Computed values

When a subsurface C interstitial in TiSi(210) (Si/Ti termination) (axes b < c < a, 1.0 C atoms/nm², most stable site 2.15 to 4.3 Å deep) is calculated with RPBE on rescaled rev-vdW-DF2 geometries (remark: the same calculation in rev-vdW-DF2 missed its lab check on pure metals), the absorption energy (μ_C = E(CH4) − 2 E(H2), gas-phase references, exothermic negative) is 2.73 eV and the E_rel with respect to C_ads is 0.15 eV.

We ran BEEF-vdW on rescaled rev-vdW-DF2 geometries on subsurface interstitial F under the Rh(100) surface (1.7 F atoms/nm², most stable site 2.15 to 4.3 Å deep) (remark: the same calculation in rev-vdW-DF2 missed its lab check on pure metals) and found that its E_abs of F (gas ref. HF − 0.5 H2, exothermic negative) is 4.97 eV and its E_rel with respect to F_ads is 5.13 eV.

When O absorbed interstitially beneath the N-terminated (10-11) surface of ε-phase TaN (1.2 O atoms/nm², lowest-energy site 2.15–4.3 Å below the surface) is calculated with rev-vdW-DF2 (remark: this method missed its lab check on pure metals), the O incorporation energy referenced to gaseous H2O minus H2 (negative means exothermic) is 0.03 eV and the E_rel with respect to O_ads is 2.35 eV.

When a subsurface F interstitial in Ti5Si3(0001) (Si/Ti termination) (F areal density 2.1 nm⁻², energetically preferred site in the top 2.15 Å of the solid) is calculated with r2SCAN+rVV10 on rescaled rev-vdW-DF2 geometries (remark: the same calculation in rev-vdW-DF2 missed its lab check on pure metals; the slab may have a lower magnetic state; not fully relaxed), the E_abs of F (gas ref. HF − 0.5 H2, exothermic negative) is -1.39 eV.

When an interstitial S atom beneath the ZrSi2(021) surface with Si termination (lattice axes ordered c < a < b, 1.6 S/nm², most favourable site in the 2.58–5.16 Å subsurface region) is calculated with BEEF-vdW on rescaled rev-vdW-DF2 geometries (remark: the same calculation in rev-vdW-DF2 missed its lab check on pure metals; metastable, as a structure with a displaced host atom lies over 1 eV lower), the S incorporation energy referenced to gaseous H2S minus H2 (negative means exothermic) is 4.36 eV and the E_rel with respect to S_ads is 6.35 eV.

We ran r2SCAN+rVV10 on rescaled rev-vdW-DF2 geometries on sub-surface interstitial F below Co(0001) in its ferromagnetic state (F areal density 2.1 nm⁻², energetically preferred site in the top 2.15 Å of the solid) (remark: the same calculation in rev-vdW-DF2 missed its lab check on pure metals) and found that its E_abs of F (gas ref. HF − 0.5 H2, exothermic negative) is 3.30 eV and its E_rel with respect to F_ads is 4.21 eV.

When subsurface interstitial S under the TiN(100) surface (1.4 S atoms/nm², most stable site 2.15 to 4.3 Å deep) is calculated with rev-vdW-DF2 (remark: this method missed its lab check on pure metals; a host atom moved far off its site; metastable, as a structure with a displaced host atom lies over 1 eV lower), the S incorporation energy referenced to gaseous H2S minus H2 (negative means exothermic) is 8.73 eV and the E_rel with respect to S_ads is 9.35 eV.

We ran rev-vdW-DF2 on subsurface S_i in Nb(110) (1.6 S atoms/nm², lowest-energy site 2.15–4.3 Å below the surface) (remark: this method missed its lab check on pure metals) and found that its S incorporation energy referenced to gaseous H2S minus H2 (negative means exothermic) is -0.59 eV and its E_rel with respect to S_ads is 2.77 eV.

When a subsurface N interstitial in RuAl(110) (Al/Ru termination) (1.3 N atoms/nm², lowest-energy site 2.15–4.3 Å below the surface) is calculated with RPBE on rescaled rev-vdW-DF2 geometries (remark: the same calculation in rev-vdW-DF2 missed its lab check on pure metals), the nitrogen absorption energy (gas reference: NH3 minus 3/2 H2, negative for exothermic uptake) is 1.78 eV and the E_rel with respect to N_ads is 1.50 eV.

When subsurface interstitial S under the Si-terminated MnP-type RhSi(011) surface (b < a < c setting, S coverage 1.3 nm⁻², lowest-energy site 2.15–4.3 Å deep) is calculated with BEEF-vdW on rescaled rev-vdW-DF2 geometries (remark: the same calculation in rev-vdW-DF2 missed its lab check on pure metals; a whole plane shifted sideways, so it may depend on the slab's size), the S incorporation energy referenced to gaseous H2S minus H2 (negative means exothermic) is 3.03 eV and the E_rel with respect to S_ads is 3.87 eV.

We ran RPBE on rescaled rev-vdW-DF2 geometries on interstitial F beneath the mixed Si/Ti-terminated (131) surface of C54 TiSi2 (axes a < b < c, 1.4 F atoms/nm², most stable site at most 2.15 Å below the surface) (remark: the same calculation in rev-vdW-DF2 missed its lab check on pure metals; a host atom moved far off its site; metastable, as a structure with a displaced host atom lies lower) and found that its E_abs of F (gas ref. HF − 0.5 H2, exothermic negative) is 1.47 eV and its E_rel with respect to F_ads is 3.30 eV.

When subsurface C_i in Mo(111) (1.9 C atoms/nm², lowest-energy site 2.15–4.3 Å below the surface) is calculated with rev-vdW-DF2 (remark: this method missed its lab check on pure metals), the absorption energy (μ_C = E(CH4) − 2 E(H2), gas-phase references, exothermic negative) is 2.08 eV and the E_rel with respect to C_ads is 0.91 eV.